DFT results

r2SCAN meta-GGA gives Sr on Hf's site next to interstitial Li in monoclinic HfO2 (P21/c) (net spin 0 μB at charge +1 and 1 μB at charge 0) (remark: one charge is never the lowest (negative U)) a mass-weighted displacement ΔQ between the charge states (+1/0) of 7.83 amu^½ Å and a largest displacement of an atom between the charge states (+1/0) of 1.51 Å.
HSE06 hybrid DFT predicts that the zinc–fluorine complex (Zn(Si)–F(i)) in c-Si (spin magnetic moments of 2 and 1 μB in charge states +1 and 0, respectively) (remark: the spin is unsure) has a mass-weighted displacement ΔQ between the charge states (+1/0) of 3.05 amu^½ Å and a largest displacement of an atom between the charge states (+1/0) of 0.48 Å.